N1 Nb1 Si1 W1 (Pmm2) | optB88-vdW | mean density of states in a window of roughly ±0.2 eV centred on E_F 0.410 states/eV per atom | average band velocity magnitude at E_F 4.444 10⁵ m/s
Al2 C2 Nb3 Zr1 (P3m1) | r²SCAN+rVV10 | mean density of states in a window of roughly ±0.2 eV centred on E_F 0.372 states/eV per atom
SrAuAs (P-6m2) | PBEsol | mean density of states in a window of roughly ±0.2 eV centred on E_F 0.252 states/eV per atom | average band velocity magnitude at E_F 3.886 10⁵ m/s
Se1 Te3 Ti1 V1 (P3m1) | r²SCAN+rVV10 | mean density of states in a window of roughly ±0.2 eV centred on E_F 0.305 states/eV per atom | spin polarization around the Fermi energy 42.40 % | largest atomic spin magnetic moment 1.323 μB
Cu2 Mg1 Ta1 (P4/mmm), on the lattice of MgTaRu2 | HSE06 | mean density of states in a window of roughly ±0.2 eV centred on E_F 0.328 states/eV per atom | average band velocity magnitude at E_F 6.553 10⁵ m/s
BaRuCuGe2 (I-4m2) | LDA | mean density of states in a window of roughly ±0.2 eV centred on E_F 0.591 states/eV per atom
MnP-type NiSi | MS-PBEl (remark: doubtful) | mean density of states in a window of roughly ±0.2 eV centred on E_F 0.226 states/eV per atom
Mo6B3C (Amm2), -0.5% biaxial strain in the (001) plane | r2SCAN | mean density of states in a window of roughly ±0.2 eV centred on E_F 0.473 states/eV per atom
Ge1 Ru6 Si2 (P-62m), on the lattice of Pd6GeSi2 | PBEsol | mean density of states in a window of roughly ±0.2 eV centred on E_F 1.254 states/eV per atom | spin polarization around the Fermi energy -20.12 % | largest atomic spin magnetic moment 0.374 μB
In4 P1 Sb3 (P3m1) | mBEEF | mean density of states in a window of roughly ±0.2 eV centred on E_F 0.038 states/eV per atom
Ag5 Pt1 (P-6m2) | LDA+SOC | mean density of states in a window of roughly ±0.2 eV centred on E_F 0.349 states/eV per atom
IrPdCuGa (F-43m) | PBEsol | mean density of states in a window of roughly ±0.2 eV centred on E_F 0.356 states/eV per atom | average band velocity magnitude at E_F 5.598 10⁵ m/s
Al2 Ga1 Ge2 Ir1 Sc3 (Amm2) | r2SCAN | mean density of states in a window of roughly ±0.2 eV centred on E_F 0.260 states/eV per atom
Co1 Hg2 Ni1 (P4/mmm) | r²SCAN+rVV10 (remark: not the ground state) | mean density of states in a window of roughly ±0.2 eV centred on E_F 0.488 states/eV per atom | average band velocity magnitude at E_F 5.503 10⁵ m/s | spin polarization around the Fermi energy -11.14 % | largest atomic spin magnetic moment 1.825 μB
Au3 Ga1 Mg4 (P4/mmm) | PBEsol | mean density of states in a window of roughly ±0.2 eV centred on E_F 0.294 states/eV per atom
Sn1 V2 (I4/mmm) | r²SCAN-L | mean density of states in a window of roughly ±0.2 eV centred on E_F 0.682 states/eV per atom | average band velocity magnitude at E_F 3.151 10⁵ m/s
N1 Y2 (R-3m), on the lattice of In2N | r²SCAN+SOC | mean density of states in a window of roughly ±0.2 eV centred on E_F 0.809 states/eV per atom
Al4 Cu2 Ru1 (I4/mmm) | MS1 | mean density of states in a window of roughly ±0.2 eV centred on E_F 0.473 states/eV per atom
Ba1 Sc2 Y1 (P4/mmm) | r²SCAN+SOC | mean density of states in a window of roughly ±0.2 eV centred on E_F 1.960 states/eV per atom | average band velocity magnitude at E_F 1.827 10⁵ m/s
C2 N3 Ru3 Ta2 (P3m1) | AM05 | mean density of states in a window of roughly ±0.2 eV centred on E_F 0.531 states/eV per atom
TiPdCuIn (F-43m) | HISS+SOC | mean density of states in a window of roughly ±0.2 eV centred on E_F 0.337 states/eV per atom | average band velocity magnitude at E_F 4.677 10⁵ m/s
Ga2 Mg1 Sr1 Zn1 (I-4m2) | HISS | mean density of states in a window of roughly ±0.2 eV centred on E_F 0.347 states/eV per atom
9R Cu | LDA | mean density of states in a window of roughly ±0.2 eV centred on E_F 0.294 states/eV per atom | average band velocity magnitude at E_F 10.38 10⁵ m/s | E − E_fcc 3.63 meV atom⁻¹
Ni3Sn-type MoRh3 | r2SCAN | mean density of states in a window of roughly ±0.2 eV centred on E_F 0.799 states/eV per atom